Computed values

At the r2SCAN meta-GGA level, CsGdP4O12 [P21/c, monoclinic] (at a temperature of 300 K) shows a lattice thermal conductivity κL of 1.2 W/m·K, a phonon thermal conductivity of the isotopically pure crystal of 1.2 W/m·K, a lattice thermal conductivity at a grain size of 100 nm of 1.0 W/m·K, a phonon thermal diffusivity of 0.62 mm²/s, an isochoric heat capacity Cv of 1.93 MJ/(m³ K) and an anharmonic phonon line width in % of frequency (heat-capacity-weighted average) of 1.8. At the r2SCAN+SOC level, rock salt AgF [Fm-3m, cubic] (remark: The undoped crystal's own electrons and holes change the coefficient by 10 μV/K or more up to 10²¹ per cm³ at 300 K, up to 10²¹ at 600 K and up to 10²¹ at 900 K, and the second set's often at heavier doping and lower temperature too. Those values hang on the overlap, and on giving electrons and holes the same relaxation time. r2SCAN can close a real gap. HSE06 gives these bands a gap of 1.31 eV) shows a thermoelectric power of the undoped crystal at room temperature with density-of-states scattering of -49 μV K⁻¹, a thermoelectric power of the undoped crystal at 600 K with density-of-states scattering of -55 μV K⁻¹ and a thermoelectric power of the undoped crystal at 900 K with density-of-states scattering of -58 μV K⁻¹. According to r2SCAN and r2SCAN+rVV10, Ba2PCl [R-3m, rhombohedral] has a highest LO frequency of the IR-active modes of 263 1/cm. At the r2SCAN meta-GGA level, Ni5Si [Cmmm, orthorhombic] shows an average frequency weighted by the Ni partial VDOS of 214 1/cm and an average frequency weighted by the Si partial VDOS of 278 1/cm. At the r2SCAN meta-GGA level, Pb3Zn3(TeO6)(PO4)2 [P321, trigonal] (remark: signs depend on the cell's orientation) shows a r11 (electronic contribution) of 1.13 pm/V and a r41 (electronic contribution) of 0.00 pm/V. According to r2SCAN+rVV10 and r2SCAN, HgGeSe [Pmn21, orthorhombic] has a wavenumber of the most intense Raman band of 158 1/cm, a percentage of the total Raman spectral area in the strongest line of 33, an absolute Raman scattering efficiency of the strongest line of 24000 ×10⁻⁹ per cm per sr, a total Raman efficiency S_tot of 71000 ×10⁻⁹ per cm per sr and a mean ε∞ of 13.61. At the r2SCAN meta-GGA level, VFe [Pm-3m] shows a square root of the per-axis mean-square displacement (MSD) of V at 0 K of 0.040 Å and a square root of the per-axis mean-square displacement (MSD) of Fe at 0 K of 0.041 Å. According to r2SCAN meta-GGA, RbLaF4 [Pnma, orthorhombic] has a root mean square displacement (RMSD) of Rb along the crystallographic a axis at 298 K of 0.106 Å, an rms displacement u_rms of Rb along [010] at T = 298 K of 0.138 Å, a root-mean-square displacement of rubidium along the c axis at 298 K of 0.113 Å, a root mean square displacement (RMSD) of La along the crystallographic a axis at 298 K of 0.081 Å, an rms displacement u_rms of La along [010] at T = 298 K of 0.073 Å and a root-mean-square displacement of lanthanum along the c axis at 298 K of 0.088 Å. According to r2SCAN+U, BaFe2O4 [Cmc21, orthorhombic] has a root mean square displacement (RMSD) of Ba along the crystallographic a axis at 298 K of 0.089 Å, an rms displacement u_rms of Ba along [010] at T = 298 K of 0.094 Å, a root-mean-square displacement of barium along the c axis at 298 K of 0.103 Å, a root mean square displacement (RMSD) of Fe along the crystallographic a axis at 298 K of 0.087 Å, an rms displacement u_rms of Fe along [010] at T = 298 K of 0.079 Å and a root-mean-square displacement of iron along the c axis at 298 K of 0.083 Å. According to r2SCAN meta-GGA, In3AsS3 [Cm, monoclinic] has a NLO coefficient d_powder of 26.7 pm/V, a largest nonlinear optical coefficient d with fundamental and second harmonic polarised in the same direction of 42.8 pm/V and a Miller's ratio of 0.149 pm/V. According to r2SCAN meta-GGA, SmZrF7 [P21/c, monoclinic] (at a temperature of 300 K) has a κph ∥ a of 1.6 W/m·K, a b-axis lattice thermal conductivity of 1.8 W/m·K and a phonon thermal conductivity parallel to c of 1.8 W/m·K. According to r2SCAN+rVV10, zinc-blende CdTe [F-43m] has an orientation-averaged linear CTE (1000 K) of 4.7 ×10⁻⁶ K⁻¹ and an orientation-averaged linear CTE (1300 K) of 4.7 ×10⁻⁶ K⁻¹.